Computed values

According to SCAN, CoAuCu2Sn4 [P2/m, no. 10] (biaxially strained by -3% in the (001) plane, cell otherwise fixed) has a calculated band gap of 0.0 eV.
According to GGA-PBEsol, Pb2Si3CGe4 [R3m, no. 160] (pressurized to 4.5 GPa) has a change in volume of -6.138 %.